{"formula": "cubic CaLaCuGa", "sg": "F-43m", "case": "(110) surface plane, film thickness 10.2 Å", "xc": "DFT (LDA)", "E_vac − E_F [eV]": 3.2}
{"formula": "Heusler PrAu2In", "case": "(110) surface plane, film thickness 5.0 Å", "xc": "DFT (PBEsol)", "electronic density of states near the Fermi level (within about 0.2 eV) [states/eV per atom]": 2.165, "spin polarisation in the vicinity of the Fermi level [%]": 78.43, "largest local spin magnetic moment μ_spin [μB]": 2.137}
{"formula": "monoclinic Rb4RhO4", "sg": "C2/m", "xc": "TASK", "theoretical E_g [eV]": 1.2}
{"formula": "trigonal PdTe2 (palladium ditelluride)", "sg": "P-3m1", "case": "Ir replacing Pd, site fraction 1/9", "xc": "DFT (PBEsol)", "electronic density of states near the Fermi level (within about 0.4 eV) [states/eV per atom]": 0.416}
{"formula": "AlBN2", "sg": "Pc", "case": "(010) surface, 5.6 Å film", "xc": "HISS", "theoretical E_g [eV]": 4.4}
{"formula": "monoclinic CsRbSb2S4", "sg": "C2", "case": "(100) surface plane, film thickness 15.8 Å", "xc": "HSEsol", "electron affinity χ [eV]": 2.2}
{"formula": "In3GaSe2S2", "sg": "Pm", "xc": "HSE06@PBE", "theoretical E_g [eV]": 1.4}
{"formula": "YNbSn", "sg": "P4/nmm", "case": "(100) surface, 6.2 Å film", "xc": "r2SCAN+rVV10", "remark": "doubtful", "electronic density of states near the Fermi level (within about 0.2 eV) [states/eV per atom]": 1.166}
{"formula": "hexagonal ScAgGa", "sg": "P63/mmc", "case": "(11-20) surface plane, film thickness 8.9 Å", "xc": "hybrid DFT (HSE06)", "remark": "doubtful: it includes the strain energy of another functional's geometry", "specific surface energy [J/m²]": 1.4}
{"formula": "tetragonal TaMo3W2Al2", "sg": "I4mm", "xc": "LAK", "electronic density of states near the Fermi level (within about 0.4 eV) [states/eV per atom]": 0.771}
{"formula": "rhombohedral ordered Mg0.2Cd0.8S", "sg": "R3m", "case": "(11-20) surface plane, film thickness 6.2 Å", "xc": "EV93", "theoretical E_g [eV]": 2.3}
{"formula": "V3CoNi2", "sg": "P4/mmm", "case": "(110) surface, 7.1 Å film", "xc": "hybrid DFT (HSE06)", "E_vac − E_F [eV]": 4.3}
{"formula": "rhombohedral In6Al2P7Sb", "sg": "R3m", "case": "Pb replacing In (site 2 of 6), site fraction 1/18", "xc": "hybrid DFT (HSE06)", "substitutional energy [eV]": 1.9}
{"formula": "LaNi4B", "sg": "P6/mmm", "case": "C substituting for B, 1 in 6", "xc": "DFT (PBEsol)", "substitutional energy [eV]": 1.1}
{"formula": "Ti2TaIr", "case": "(110) film, about 9 Å thick, with Rh for the outermost Ir", "xc": "GAM", "electronic density of states near the Fermi level (within about 0.2 eV) [states/eV per atom]": 1.010}
{"formula": "double perovskite Ba2YOsO6", "case": "(110) surface plane, film thickness 11.8 Å", "xc": "hybrid DFT (HSE06)", "remark": "not the ground state", "magnetization M [μB/atom]": 0.3}